Simulation summary

DFT (PBEsol) predicts that Si substituting for Hf at the (100) twin boundary in monoclinic HfO2 (charge 0, one solute atom per 1.10 nm²) (remark: not checked against measurements) has a Δ(2γ_int) per solute atom in the Rice-Wang model, solute at its most stable site on either fracture surface (negative = embrittling) of -1.34 eV.

DFT (r2SCAN) predicts that P in place of Cu at the metastable CSL interface of Al-terminated θ-CuAl₂ (001) and N-terminated TaN (0001) in the WC structure type (one solute atom per 1.08 nm², matched at 3:15 surface cells, rotated by 15°, TaN strained by 0.1% and -3.7%) (remark: this method missed its lab check; an idealized interface, with no sites tried inside the TaN; the clean interface may be only metastable; a lower structure may exist; the fracture surfaces are metastable; a lower, rearranged form isn't counted; may depend strongly on the coverage; the conductor would break within itself first) has a ΔW_sep per solute atom (Rice-Wang), solute on the CuAl₂ fracture surface, negative for embrittlement of -0.60 eV and a change in work of separation per unit area, solute on the CuAl₂ fracture surface of -0.09 J m⁻².

RPBE gives interfacial Mo at coincident W(001)/TiN(001) (one solute atom per 0.80 nm², matched at 8:9 surface cells, rotated by 45°, TiN strained by -0.2% and -0.2%) (remark: the same calculation in r2SCAN missed its lab check; an idealized interface, with no sites tried inside the TiN) a solute-induced change in the work of separation per solute atom in the Rice-Wang model, solute on the W side after fracture (negative = embrittling) of -0.29 eV.

RPBE predicts that P at the Σ7 (321)[-111] symmetric tilt grain boundary in fcc Cu (one solute atom per 0.96 nm²) (remark: only its sign in r2SCAN was checked against measurements) has a Δ(2γ_int) per solute atom in the Rice-Wang model, solute at its most stable site on either fracture surface (negative = embrittling) of -0.47 eV.

RPBE gives Nb at the Σ3 (112)[1-10] symmetric tilt grain boundary in fcc Rh (one solute atom per 0.71 nm²) (remark: only its sign in r2SCAN was checked against measurements) a solute-induced change in the work of separation per solute atom in the Rice-Wang model, solute staying where cleavage leaves it (negative = embrittling) of 0.11 eV.

DFT (r2SCAN) predicts that Nb at the Cu(111)/TiN(111) coincidence interface with N-terminated TiN (one solute atom per 0.66 nm², matched at 4:3 surface cells, rotated by 30°, TiN strained by -2.4% and -2.4%) (remark: this method missed its lab check; an idealized interface, with no sites tried inside the TiN; may depend strongly on the coverage; the two sides sheared, so it depends on the coverage) has a ΔW_sep per solute atom (Rice-Wang), solute on the TiN fracture surface, negative for embrittlement of -1.27 eV and a change in work of separation per unit area, solute on the TiN fracture surface of -0.31 J m⁻².

DFT (PBEsol) gives the bcc Mo Σ13 (431)[1̄11] symmetric tilt grain boundary containing Y (one solute atom per 1.01 nm²) (remark: only its sign in r2SCAN was checked against measurements) a solute-induced change in the work of separation per solute atom in the Rice-Wang model, solute staying where cleavage leaves it (negative = embrittling) of -1.06 eV.

DFT (PBEsol) predicts that B at the coincidence-site interface formed by joining Rh(111) to Ti(0001) (one solute atom per 1.00 nm², matched at 16:13 surface cells, rotated by 13.9°, Ti strained by 1.6% and 1.6%) (remark: the same calculation in r2SCAN missed its lab check; an idealized interface, with no sites tried inside the Ti; a lower structure may exist; a lower, rearranged form on a fracture surface isn't counted; the conductor would break within itself first) has a solute-induced change in the work of separation per solute atom in the Rice-Wang model, solute on the Ti side after fracture (negative = embrittling) of 0.93 eV.

DFT (PBEsol) predicts that titanium at the coincidence-lattice interface between Ru(0001) and the N-terminated (0001) face of WC-type TaN (one solute atom per 1.01 nm², matched at 16:13 surface cells, rotated by 13.9°, TaN strained by 2.2% and 2.2%) (remark: the same calculation in r2SCAN missed its lab check; an idealized interface, with no sites tried inside the TaN; the fracture surfaces are metastable) has a solute-induced change in the work of separation per solute atom in the Rice-Wang model, solute on the Ru side after fracture (negative = embrittling) of 1.80 eV.

DFT (r2SCAN) gives S on an interfacial Si site (coincidence interface, Si-terminated NiSi₂(111) / Ta-terminated WC-type TaN(0001)) (one solute atom per 0.88 nm², matched at 7:12 surface cells, rotated by 10.9°, TaN strained by -1% and -1%) (remark: this method missed its lab check; an idealized interface, with no sites tried inside the TaN; the host has moments that may be an artifact; the conductor would break within itself first) a ΔW_sep per solute atom (Rice-Wang), solute on the NiSi₂ fracture surface, negative for embrittlement of -0.22 eV and a change in work of separation per unit area, solute on the NiSi₂ fracture surface of -0.04 J m⁻².

DFT (r2SCAN) gives Ga at the Mo(110)/TiN(001) coincidence interface (one solute atom per 0.84 nm², matched at 12:10 surface cells, rotated by 26.2°, TiN strained by -1.9% and -4.1%) (remark: this method missed its lab check; an idealized interface, with no sites tried inside the TiN; the fracture surfaces are metastable) a solute-induced change in the work of separation per solute atom in the Rice-Wang model, solute on the Mo side after fracture (negative = embrittling) of -1.87 eV and a Δ(2γ_int), solute on the Mo fracture surface of -0.36 J m⁻².

RPBE predicts that F at the Ir(111)/β-Si₃N₄(0001) coincidence interface (one solute atom per 1.60 nm², matched at 25:3 surface cells, rotated by 30°, Si3N4 strained by 3.2% and 3.2%) (remark: the same calculation in r2SCAN missed its lab check; an idealized interface, with no sites tried inside the Si3N4; the fracture surfaces are metastable) has a solute-induced change in the work of separation per solute atom in the Rice-Wang model, solute on the Ir side after fracture (negative = embrittling) of -0.03 eV.

DFT (PBEsol) predicts that Si-terminated CoSi₂(111)/β-Si₃N₄(0001) coincidence interface with Mg on the Co site (one solute atom per 0.49 nm², matched at 4:1 surface cells, rotated by 0°, Si3N4 strained by -1.2% and -1.2%) (remark: the same calculation in r2SCAN missed its lab check; an idealized interface, with no sites tried inside the Si3N4; depends on the coverage, as the cell is narrow; the fracture surfaces are metastable; includes a transfer of charge that parted faces wouldn't have) has a ΔW_sep per solute atom (Rice-Wang), solute on the Si₃N₄ fracture surface, negative for embrittlement of -1.04 eV.

DFT (PBEsol) gives Ru segregated at the Σ5 (210)[001] symmetric tilt grain boundary in bcc W (one solute atom per 0.90 nm²) (remark: only its sign in r2SCAN was checked against measurements) a Δ(2γ_int) per solute atom in the Rice-Wang model, solute at its most stable site on either fracture surface (negative = embrittling) of -0.23 eV.

DFT (r2SCAN) gives B substituting for Si at the coincidence interface of C54 TiSi2(001) with N-terminated wurtzite AlN(000-1) (one solute atom per 0.79 nm², matched at 4:9 surface cells, rotated by 0.1°, AlN strained by 2.5% and 1.9%, with a the shortest axis and c the longest) (remark: this method missed its lab check; an idealized interface, with no sites tried inside the AlN; a lower, rearranged form isn't counted; the conductor would break within itself first; the fracture surfaces are metastable) a ΔW_sep per solute atom (Rice-Wang), solute on the TiSi₂ fracture surface, negative for embrittlement of 0.01 eV and a change in work of separation per unit area, solute on the TiSi₂ fracture surface of 0.00 J m⁻².

DFT (PBEsol) gives Zn at the Ir(111)/TiN(111) coincidence interface with Ti-terminated TiN (one solute atom per 1.02 nm², matched at 16:13 surface cells, rotated by 13.9°, TiN strained by 0.8% and 0.8%) (remark: the same calculation in r2SCAN missed its lab check; an idealized interface, with no sites tried inside the TiN; the conductor would break within itself first) a ΔW_sep per solute atom (Rice-Wang), solute on the TiN fracture surface, negative for embrittlement of -0.05 eV.